Formula  Symmetry  Method  Heat of formation [eV per atom]
MoAs<sub>2</sub>Te<sub>2</sub>  No. 156  r2SCAN+rVV10  -0.17